formula & space group & functional & remark & ΔH_mix relative to YAuAgAl (F-43m) and YAuAgGa (F-43m) [meV per atom] \\
\hline
Y3Au3Ag3Al2Ga & Imm2 & TM & doubtful: it includes the strain energy of another functional's geometry & -2.998 \\